Crystal & Symmetry & Theory & Theoretical energy gap [eV] \\
\hline
Co4RhNiAl6 & Imm2 & DFT (r2SCAN) & 0.00 \\
Ti3HfCN3 & P4/mmm & hybrid DFT (HSE06) & 0.00 \\